Calculations on orthorhombic AgHgSbSe$_{2}$S in Cmc2$_{1}$, No. 36 with r²SCAN+rVV10 yield a heat of formation of -0.16 eV per atom.
Calculations on rhombohedral La-Rh-In compound La$_{2}$Rh$_{15}$In$_{2}$ in R$\bar{3}$m, No. 166 with r2SCAN yield a heat of formation of -0.26 eV per atom.
Calculations on trigonal ordered K$_{1.5}$Na$_{0.5}$MoO$_{4}$ in P$\bar{3}$m1, No. 164 with r2SCAN yield a heat of formation of -2.27 eV per atom.
Calculations on orthorhombic cesium mercury chloride (Cs$_{3}$Hg$_{2}$Cl$_{7}$) in Pmm2, No. 25 with HSE06 yield a heat of formation of -1.44 eV per atom.